Simulation summary

Be substituting for Si (next to 4 Hf and 4 Si) in HfSi2 [C2/c] (1 in 20) was studied in DFT (r2SCAN), where its density of states within about 0.4 eV of the Fermi level equals 0.188 states/eV per atom. In₂NiTe₄ [I4̄] was studied in LAK, where its density of states within about 0.4 eV of the Fermi level equals 0.748 states/eV per atom. Zr₂Si (dizirconium silicide) [I4/mcm] was studied in DFT-LDA, where its density of states within about 0.4 eV of the Fermi level equals 0.625 states/eV per atom. Within MS-PBEl, Au-site Pd (next to 10 Au and 2 Cr) in Au₈Cr [I4/mmm] (1 in 24) is found to have a density of states within about 0.4 eV of the Fermi level of 0.380 states/eV per atom, a spin polarisation near the Fermi level of 18.67 % and a largest spin moment on one atom of 3.835 μB. Al₃IrTa₂ [P6₃/mmc] was studied in r2SCAN+SOC, where its density of states within about 0.4 eV of the Fermi level equals 0.497 states/eV per atom. The neutral C vacancy in C₂GaMn₄Zn [P6̄m2] (32-atom cell) was studied in HISS, where its density of states within about 0.4 eV of the Fermi level equals 0.273 states/eV per atom, its spin polarisation near the Fermi level equals -9.92 %, its net spin moment of the cell equals 49.17 μB and its largest spin moment on one atom equals 3.515 μB. As₂Ga₃InN₂ [Pm] was studied in DFT (r2SCAN), where its density of states within about 0.4 eV of the Fermi level equals 0.084 states/eV per atom. Within rVV10, 1T-titanium disulfide is found to have a density of states within about 0.4 eV of the Fermi level of 0.249 states/eV per atom. Pt-site Pd in Ir₂Pt [I4/mmm] (1 in 9) was studied in rMS-RPBEl, where its density of states within about 0.4 eV of the Fermi level equals 1.188 states/eV per atom. AlCo₂Ir₂Ti₂Zn [P4̄m2] was studied in DFT (r2SCAN), where its density of states within about 0.4 eV of the Fermi level equals 0.330 states/eV per atom, its spin polarisation near the Fermi level equals 56.59 % and its largest spin moment on one atom equals 1.085 μB. Neutral Mo on the Nb site in Mo₅NbW₂ [I4/mmm] (32-atom cell) was studied in r2SCAN+SOC, where its density of states within about 0.4 eV of the Fermi level equals 0.478 states/eV per atom. The neutral Ge vacancy (10-fold site) in Ge₄LaNi₆ [P6̄m2] (33-atom cell) was studied in DFT-LDA, where its density of states within about 0.4 eV of the Fermi level equals 0.633 states/eV per atom. Au₇In₆Sb₂ [P3̄m1] was studied in hybrid DFT (HSE06), where its density of states within about 0.4 eV of the Fermi level equals 0.330 states/eV per atom. Within DFT (r2SCAN), O substituting for N (site 1 of 3) in ZrNb5N6 [P-6m2] (1 in 24) is found to have a density of states within about 0.4 eV of the Fermi level of 0.240 states/eV per atom. Within HISS, the neutral Cl vacancy (site 3 of 3) in AlCl₅Y₄ [P1̄] (30-atom cell) is found to have a density of states within about 0.4 eV of the Fermi level of 0.268 states/eV per atom. Within DFT (PBEsol), Co₈Cu₂NbTi [Cm] is found to have a density of states within about 0.4 eV of the Fermi level of 1.364 states/eV per atom, a spin polarisation near the Fermi level of -36.71 % and a largest spin moment on one atom of 1.334 μB. Al₂HfNb₂ [P4/mbm] was studied in r2SCAN+rVV10, where its density of states within about 0.4 eV of the Fermi level equals 0.621 states/eV per atom. Within HSE03, neutral Ga on the Pt site in GaIn₈Pt₃ [Pm3̄m] (24-atom cell) is found to have a density of states within about 0.4 eV of the Fermi level of 0.277 states/eV per atom. Within DFT (r2SCAN), Al-site Cd in CuAlSe₂ (copper aluminum diselenide) [R3m] (1 in 7) is found to have a density of states within about 0.4 eV of the Fermi level of 0.157 states/eV per atom. Si-site Sn in CaPtSi [P2₁3] (1 in 16) was studied in vdW-DF-cx, where its density of states within about 0.4 eV of the Fermi level equals 0.328 states/eV per atom. Within DFT (PBEsol), Si₄Ti₂V₃ [P2₁/c] is found to have a density of states within about 0.4 eV of the Fermi level of 0.539 states/eV per atom. Within hybrid DFT (HSE06), Zr-site Mo in ordered Zr₀.₅Ti₀.₅Te₂ [P2/m] (1 in 4) is found to have a density of states within about 0.4 eV of the Fermi level of 0.193 states/eV per atom, a spin polarisation near the Fermi level of 11.48 %, a net spin moment of the cell of 2.842 μB and a largest spin moment on one atom of 2.271 μB. A neutral Te-on-Pt antisite (next to 2 Ag and 4 Te) in Pt2AgTe3 [P-3m1] (36-atom cell) was studied in DFT (PBEsol), where its density of states within about 0.4 eV of the Fermi level equals 0.309 states/eV per atom. The neutral N vacancy (next to 2 Ta and 2 Zr) in N₄Ta₂Zr [Cmcm] (42-atom cell) was studied in DFT (r2SCAN), where its density of states within about 0.4 eV of the Fermi level equals 0.338 states/eV per atom. Within r2SCAN+SOC, a neutral Pd vacancy (site 4 of 5) in Mg3Pd12Al [P4/mmm] (32-atom cell) is found to have a density of states within about 0.4 eV of the Fermi level of 0.743 states/eV per atom. Within DFT (PBEsol), As-site Si in As₂In₇Sb₅ [C2/m] (1 in 6) (remark: doubtful: it relaxed to a cell whose proportions differ from the given one's by over 8%) is found to have a density of states within about 0.4 eV of the Fermi level of 0.531 states/eV per atom. The neutral Y vacancy (next to 8 Pt, 2 Sc and 4 Y) in Pt₆ScY₅ [C2/m] (24-atom cell) was studied in vdW-DF-C09, where its density of states within about 0.4 eV of the Fermi level equals 0.586 states/eV per atom. Within DFT (PBEsol), Al₃BaGa₄ [P4/mmm] is found to have a density of states within about 0.4 eV of the Fermi level of 0.289 states/eV per atom. CrFe5Ni6 [C2/m] was studied in BEEF-vdW (remark: doubtful), where its density of states within about 0.4 eV of the Fermi level equals 0.887 states/eV per atom, its spin polarisation near the Fermi level equals -33.86 % and its largest spin moment on one atom equals 2.556 μB. MgNi2AuN [P4/mmm] was studied in DFT (r2SCAN), where its density of states within about 0.4 eV of the Fermi level equals 0.610 states/eV per atom. Sb substituting for Bi in Ba3BiO [R-3m] (1 in 7) was studied in optPBE-vdW, where its density of states within about 0.4 eV of the Fermi level equals 0.543 states/eV per atom. Within MS1, Si-site Be in CrB-type scandium monosilicide (1 in 14) is found to have a density of states within about 0.4 eV of the Fermi level of 0.505 states/eV per atom.